{"compound": "ordered Cd0.25Zn0.75S", "space_group": "P3m1", "system": "neutral point defect V(Cd), 32 atoms per supercell, pure elements as reference", "method": "PBE", "remark": "doubtful: it includes the strain energy of another functional's geometry", "E_f [eV]": 2.89}
{"compound": "(11-20) SnSi2Ge3 surface", "space_group": "P3m1", "system": "8.1-Å-thick slab passivated with hydrogen", "method": "PBEsol", "ionization potential [eV]": 4.53}
{"compound": "MnN2O6", "space_group": "Pa-3", "method": "PBE", "highest spin magnetic moment among all atomic sites [μB]": 4.413}
{"compound": "NbTaScYO8", "space_group": "P2", "method": "r2SCAN", "remark": "doubtful", "electron band mass [m₀]": 2.74}